DFT results

freestanding Hf0.5Zr0.5O2 membrane with (101) faces and 12 cation layers, derived from the polar oIII polymorph (Pca2_1), polar along c, Hf and Zr ordered in alternate layers, positive face with 3 adsorbed H2O minus 1 H⁺, negative face with 3 adsorbed H2O plus 1 H⁺, all per 37 Å² | r2SCAN+rVV10 (remark: not checked against measurements; some molecules are loosely bound and turn easily; sensitive to the arrangement of H; the k-mesh can miss a band edge) | ionisation energy (polarization's positive face): 5.55 eV | ionisation energy (polarization's negative face): 5.71 eV | electron affinity (polarization's positive face): 1.33 eV | electron affinity (polarization's negative face): 1.49 eV | calculated band gap (counting any surface states): 4.22 eV
freestanding HfO2 membrane with (111) faces and 3 cation layers, derived from the monoclinic P21/c polymorph, unpassivated | r2SCAN+rVV10 (remark: the same calculation in HSE06 missed its lab check; the k-mesh can miss a band edge) | ionisation energy (from the bulk band edge, mean of both faces): 7.37 eV
isolated slab with 5 metal-atom layers built from bulk P42/nmc ZrO2 in the (101) orientation, indexed with a = 3.6 Å, b = 3.6 Å, c = 5.2 Å, (2×1) surface cell, unpassivated | r2SCAN+rVV10 (remark: not checked against measurements; the k-mesh can miss a band edge) | ionisation energy (mean of both faces): 7.15 eV | electron affinity (mean of both faces): 2.92 eV | calculated band gap (counting any surface states): 4.22 eV